DFT results

PBE+U predicts that MgFe2Al2O6 (Pnnm) has an E_form of -2.51 eV per atom. GGA-PBE gives MnSi2 (Fm-3m) an E_form of -0.07 eV per atom. GGA-PBE gives tetragonal LaCuAl3 (I4mm) an E_form of -0.49 eV per atom. GGA-PBE predicts that rhombohedral BiIn2GaO6 (R3) has an E_form of -1.39 eV per atom. DFT-LDA predicts that trigonal In2AlP2As (P3m1) has an E_form of -0.30 eV per atom. r2SCAN meta-GGA gives rhombohedral Co3PtSi4 (R3) (remark: doubtful: it includes the strain energy of another functional's geometry) an E_form of -0.41 eV per atom. RPBE gives monoclinic CSi2O6 (C2) (remark: doubtful: it includes the strain energy of another functional's geometry) an E_form of -1.85 eV per atom. In the lab, LaCu5 (P6/mmm) shows a formation enthalpy of -75.7 kJ/mol (298 K). GGA-PBEsol predicts that CaCu5-type LaCu5 (P6/mmm) has an E_form of -0.14 eV per atom. r2SCAN meta-GGA gives monoclinic Pt4GeSi3 (Pm) (remark: doubtful: it includes the strain energy of another functional's geometry) an E_form of -0.63 eV per atom. PET-OMAD-S (machine-learned potential) gives trigonal GaAlN2 (P3m1) (P3m1 order with 33% unlike pairs) an E_form of -1.05 eV per atom. PBE+D3(BJ) gives Mo2S3Se (P3m1) an E_form of -0.92 eV per atom. MS2 predicts that tetragonal Sn2HfTiO6 (I4mm) (remark: doubtful: it includes the strain energy of another functional's geometry) has an E_form of -2.52 eV per atom.